1. MgHfGa₂ (P4/mmm): PBEsol mean atomic volume 17.2 Å³ per atom
2. Ag₆TeO₁₂(21̄1̄3) (R3̄): r2SCAN (remark: may be polar) surface energy per unit area 0.52 J m⁻²
3. Hf₅TaC₆ (C2/m): r2SCAN with the coupling to phonons γ (r2SCAN) 5.64 mJ/(mol K²)
4. GaAlF6 (R32): HSE06 computed band-gap energy 8.67 eV
5. MgZr(BO₃)₂ (R3̄), temperature: 300: r2SCAN κ_L,c(300 K) from DFT (r2SCAN) + phonon BTE 7.89 W/(m·K), r2SCAN lattice thermal conductivity to linear CTE ratio κ_L/α at 300 K 1.44 MW/m
6. InGa₅N₆ (Pmc2₁): r2SCAN formation energy -0.53 eV/atom
7. Zn12GaAl3Sb8Te10 (P1): r2SCAN+rVV10 G 25 GPa, Young's modulus E 64 GPa
8. CsK8Br (I4/mmm), (110) surface: r2SCAN+rVV10 surface energy per unit area 0.14 J m⁻²
9. BeSi₅C₄N₂ (P4̄m2), start: r²SCAN, carriers: electrons: G0W0@r2SCAN smallest principal electron effective mass (G₀W₀) 0.31 m₀, G₀W₀ conduction-band effective mass in the heavy-mass direction 0.35 m₀, assured conduction-band density of states effective mass in the G0W0 approximation 0.36 m₀, G₀W₀ conduction-band complexity factor 3.2, assured electron complexity factor (G0W0) 1.3
10. HfTaMoTc (F4̄3m): r2SCAN formation energy -0.30 eV/atom
11. Ba2PbSc2S6 (C2/c): HSE06 computed smallest direct gap 2.78 eV
12. Ba₂ReO₅ (Pnma): r2SCAN G 43 GPa, Young's modulus E 111 GPa
13. Li₅SbO₅ (C2/m): r2SCAN mean atomic volume 9.9 Å³ per atom
14. Ca₃Sc₂S₅ (R3̄m): r2SCAN, for the best-conducting or the mean polarisation (remark: above a zero of ε1 at 1.13 eV that is too damped to count) lowest plasmon excitation energy (polarization-averaged or polarized along the best-conducting direction) 1.92 eV
15. Ca₂Y₃Bi₄Hf₃O₈ (Amm2): PBEsol mean atomic volume 18.4 Å³ per atom
16. Sc₂RhIr (Fm3̄m): r2SCAN intrinsic resistivity at 300 K 4.6 μΩ cm
17. barium tetraborate (BaB₄O₇) (R32): MPB, on r2SCAN with the gap of HSE06 shortest wavelength with anomalous dispersion in a waveguide 604 nm
18. NaCu₂ (Fd3̄m): r2SCAN color coordinate difference a* − b* -3.0
19. Ni₂InP (Pmmn): PBEsol mean atomic volume 14.2 Å³ per atom
20. BAsO₃ (Pna2₁), gap: HSE06, wavelength: 355, thickness: 500: r2SCAN with independent particles and HSE06's gap, at long wavelengths zero-frequency IPA refractive index n(0) 1.64, long-wavelength birefringence in the independent-particle approximation 0.118
21. Cs₃H₂I (P3̄m1): HSE06 computed smallest direct gap 3.64 eV, computed band gap including spin-orbit coupling 3.62 eV
22. calcium polonide (CaPo) (P6₃/mmc), temperature: 300: Boltzmann equation in PET-MAD, on a structure that the potential relaxed and DFT didn't average κ_L at 300 K (MLIP, BTE) 3.46 W/(m·K), maximum directional lattice thermal conductivity κ_lat at T = 300 K (BTE with MLIP force constants) 3.51 W/(m·K), lowest directional lattice thermal conductivity at 300 K from the Boltzmann transport equation with a machine-learning interatomic potential 3.43 W/(m·K), max/min LTC anisotropy at 300 K (MLIP-BTE) 1.02, mean phonon thermal conductivity κ_ph at 300 K for isotopically pure material (Boltzmann transport, machine-learned force field) 3.47 W/(m·K), phonon ⟨Γ/ω⟩ at 300 K (MLIP, BTE) 2.61 %
23. Y₄Si₃H₄Br₄F₁₀ (P1̄): r2SCAN mean atomic volume 17.6 Å³ per atom
24. Ag₂CdGeTe₂Se₂ (C2): r2SCAN with independent particles and HSE06's gap, where absorption reaches 1 per μm photon energy at which the absorption coefficient reaches 1 μm⁻¹ 0.84 eV
25. Tb₂GeH₃ (Cmcm): r2SCAN G 57 GPa, Young's modulus E 140 GPa
26. Mn₂FeC (P2₁/c): r2SCAN G 65 GPa, Young's modulus E 165 GPa
27. BiGeTe₃ (P3̄1m), temperature: 900, bands: hse06, carriers: holes, doping: 19: AMSET without the carriers' screening of phonons (r2SCAN's bands fitted to HSE06's, with spin-orbit coupling) polar optical phonon scattering rate of holes in the pure crystal at 900 K 162.5 per ps
28. MgTiIrO₆ (P4₂nm): r2SCAN+U mean atomic volume 10.7 Å³ per atom
29. W₁₅O₄₂(PO₄)₂ (R3̄): r2SCAN mean atomic volume 16.0 Å³ per atom
30. Ni₂RhIr₂ (C2/m), wavelength: 633, thickness: 10: r2SCAN ⟨σ_abs⟩/V over the 400–700 nm band for a small sphere in H₂O 7.6 μm² per μm³, ⟨σ_abs⟩/V over the 700–1350 nm band for a small sphere in H₂O 1.7 μm² per μm³, mean interband contribution to Im ε between 800 and 2500 nm 114.7
31. K2TaSbO6 (Fm-3m): HSE06 mean atomic volume 12.5 Å³ per atom
32. NdTa₂O₆ (Pmma): r2SCAN width of the transparency window above the lowest plasmon 0.00 eV, hyperbolic bandwidth 0.39 eV, chroma 22, L* colour parameter 28, a* value 21, b* color value (+ yellow, − blue) -8